First-principles data

an O vacancy with added 2 H near the interface of amorphous SiO2 on amorphous InGaZnO4 (model 2), 6.6 Å into the amorphous InGaZnO4 from interface 1 by r²SCAN (remark: one site in one model; a nearby site is lower; a lower state of another sort isn't counted; a lower structure may be missing; the passivant doesn't stay bonded at the defect; includes a wider rearrangement of the stack; an unsure charge correction; not checked against measurements) → binding energy (positive if bound) relative to 2 separate atoms of interstitial H 5.0 Å into the amorphous InGaZnO4 (Fermi level at the VBM of amorphous InGaZnO4) 3.15 eV